Formula; Space group; Functional; Remark; Energy of mixing from MgSnGeO5 and MgSnSiO5 in the Amm2 structure [meV/atom]
Mg2Sn2SiGeO10; Cm; SevenNet-0 (machine-learned potential); doubtful: the cell and its end members may not have kept one structure; 0.754